Simulation summary

At the HSE06 level, a B vacancy defect paired with a N vacancy defect (Vac_B–Vac_N) in h-boron nitride (P63/mmc) (at the measured lattice, charge -1, spin 1/2, about C2v symmetry, nucleus: B with 3 N at 1.39 to 1.47 Å, 1.39 Å from the atom with the most spin, mean of 2 alike) (remark: in a test radical the isotropic part was over 25% off the all-electron value) shows an A(¹¹B) principal value (smallest in magnitude) of -1.74 MHz, a principal ¹¹B hyperfine coupling constant with the second-largest absolute value of -9.76 MHz, a boron-11 HFC principal value (largest in magnitude) of -13.7 MHz and a core spin-polarisation contribution to the ¹¹B Fermi contact term of 1.68 MHz.
According to HSE06, B on Si's site next to interstitial Si in diamond cubic Si (Fd-3m) (charge 0, spin 1/2, about Cs symmetry, nucleus: B with 4 Si at 1.98 to 2.14 Å, part of the defect and with the most spin) (remark: this charge is never the stable one; in a test radical the isotropic part was over 25% off the all-electron value) has an A(¹¹B) principal value (smallest in magnitude) of 14.2 MHz, a principal ¹¹B hyperfine coupling constant with the second-largest absolute value of 14.3 MHz, a boron-11 HFC principal value (largest in magnitude) of 78.0 MHz and a core spin-polarisation contribution to the ¹¹B Fermi contact term of -30.7 MHz.